Mg4YPt2(001) slab in P42/mnm, d_slab = 6.7 Å / PBEsol / E_vac − EF 3.78 eV
BeZn2Te2Se in Cm / PBEsol / directionally averaged hole effective mass (harmonic mean) 0.253 mₑ / G_VRH 28.98 GPa / Hill-averaged Young's modulus 74.37 GPa / highest Γ-point phonon frequency of the simulation cell 475.6 1/cm / mixing enthalpy with respect to P3m1 BeZn2Te3 and P3m1 BeZn2Se3 31.27 meV per atom / isotropic Poisson ratio (VRH) 0.283
RbSiH3 in P21/m, neutral vacancy on the H sublattice (site 2 of 2), cell size N_atoms = 30 / r2SCAN / calculated largest energy gap near the Fermi level 0.828 eV / calculated HOMO-LUMO gap 0.828 eV
Y2Pt3CuGe4 in P-4m2, neutral vacancy on the Pt sublattice (4-fold site), pure-element reservoirs, 30-atom supercell / HSE06 (remark: doubtful: it includes the strain energy of another functional's geometry) / ΔEf 2.43 eV
LiCN4H2O, B-on-C substitution in a sheet, substitution level 1/4 / r²SCAN+D4 / total spin magnetic moment of the cell 1 Bohr magnetons / highest spin magnetic moment among all atomic sites 0.104 Bohr magnetons
RbMgCrF6 in P312, K-on-Rb substitution, with 25% potassium / mBEEF / total spin magnetic moment of the cell 12 Bohr magnetons / highest spin magnetic moment among all atomic sites 2.905 Bohr magnetons
Ti2ZnAl3, film with its surfaces parallel to the (100) planes, film thickness ~8 Å, plane indexed on the ordered lattice, Ga replacing the outermost Al atoms / PBEsol / E_vac − EF 4.20 eV
Ga3PAs2 in C2 / PBEsol / calculated minimum direct band gap 0.865 eV
Li2NiO2, film with its surfaces parallel to the (0001) planes, around 10 angstroms thick, outermost lithium swapped out for copper / AM05 / density of states within about 0.2 eV of the Fermi energy 0.261 states/eV per atom / spin polarization around the Fermi energy 32.80 % / highest spin magnetic moment among all atomic sites 1.403 Bohr magnetons
Sc3Ru2Ni in P4/mmm / r2SCAN / K0 138 GPa
Pb5CdSe3Te3 in P1, neutral Se-on-Te antisite defect (next to 1 Cd and 5 Pb), pure-element reservoirs, 24-atom supercell / r2SCAN (remark: doubtful: it includes the strain energy of another functional's geometry) / ΔEf -0.41 eV
PdZrMoSe6 in Cm, atomically thin sheet, 2 layers thick / r²SCAN+D3(BJ) / calculated band gap Eg 0.00 eV
BaGaSnH(11-20) slab in P3m1, d_slab = 6.8 Å / HISS+SOC / VBM depth below vacuum 4.01 eV
MnFeCo3Ni3 in C2/m / r2SCAN / calculated band gap Eg 0.00 eV
Sc4TiO4Se4 in C2/m / PBEsol / density of states within about 0.4 eV of the Fermi energy 0.106 states/eV per atom
VS in Pnma, (110) surface, 5.5 Å film / r2SCAN (remark: doubtful) / E_vac − EF 4.15 eV
Pb5Se4Te(100) slab in I4/mmm, d_slab = 8.7 Å / PBEsol / VBM depth below vacuum 4.63 eV
La6NiSn2(111) slab in Fm-3m, d_slab = 17.6 Å / r2SCAN / surface energy γ 0.65 J/m²
Ta3MoSi2C6 in P3m1, neutral vacancy on the Ta sublattice (site 1 of 3), pure-element reservoirs, 48-atom supercell / SevenNet-0 (machine-learned potential) / ΔEf 5.51 eV
Rb2KTa3O9 in P3m1 / r2SCAN / G_VRH 43.65 GPa / Hill-averaged Young's modulus 118.9 GPa / elastic stiffness c11 273.1 GPa / elastic stiffness c12 103.8 GPa / elastic stiffness c13 66.88 GPa / elastic stiffness c33 276.0 GPa
BaMoF6(11-20) slab in R-3m, d_slab = 3.7 Å / PBEsol / VBM depth below vacuum 4.79 eV
Ta3WSe8 in Cm / rVV10 / density of states within about 0.4 eV of the Fermi energy 0.504 states/eV per atom
Bi3TeSe3(010) slab in P21/m, d_slab = 8.1 Å / HISS (remark: doubtful: this k-mesh is coarse for a metal) / EA 4.24 eV
Fe3Te8 in R-3, Ni substituting for Fe, 1 in 9 / r2SCAN (remark: doubtful) / spin polarization around the Fermi energy 13.89 %
Y7Pd2Se2 in Imm2, neutral vacancy on the Pd sublattice, cell size N_atoms = 33 / HSE06 / density of states within about 0.4 eV of the Fermi energy 0.694 states/eV per atom
Zn2SeTe in P3m1 / LDA / calculated band gap Eg 0.31 eV; vs lab value: ZnSe0.5Te0.5 (alloy, F-43m): band gap 2.3 eV
CaPt2Ga2 in P4/nmm, (100) surface, 6.1 Å film / r2SCAN / density of states within about 0.2 eV of the Fermi energy 0.258 states/eV per atom
Pt3Pd in P63/mmc, (10-10) surface, 9.4 Å film / LDA / E_vac − EF 5.82 eV
Cd6Zn6S9Te2Se in P31m / PBEsol / calculated band gap Eg 0.64 eV
ThOHCl in R-3m, neutral Cl vacancy, 32-atom cell / LDA / total spin magnetic moment of the cell 0.998 Bohr magnetons / highest spin magnetic moment among all atomic sites 0.106 Bohr magnetons
Cs2Rb2Cd4SbAs3 in I4mm / r2SCAN / effective mass of electrons 0.21 mₑ
Pt5Ni(10-10) slab in P-62m, d_slab = 16.3 Å / r2SCAN (remark: doubtful) / surface energy γ 1.94 J/m²